| formula | space group | case | method | remark | result |
|---|---|---|---|---|---|
| diffusion of subsurface B toward the stepped Ir(211) surface | - | 1.4 B atoms/nm², from its most stable site 2.15 to 4.3 Å deep to that up to 2.15 Å deep | r2SCAN+rVV10 on rescaled rev-vdW-DF2 geometries | not checked against measurements | zero-point-exclusive overall barrier height 1.68 eV |
| alpha-quartz SiO2 | P3221 | fluorine at an interstitial site next to a sulfur-for-oxygen substitution, charge 0, spin 1/2, about C1 symmetry, nucleus: O with 2 Si at 1.61 to 1.62 Å, 2.88 Å from the atom with the most spin | DD-PBE0 on HSE06 geometries | - | ¹⁷O A_iso -14.2 MHz; axial component of the ¹⁷O hyperfine tensor, (A∥ − A_iso)/2 -3.18 MHz; C_Q(¹⁷O) -5.56 MHz; net unpaired spin inside the atomic Voronoi polyhedron 0.024 electrons |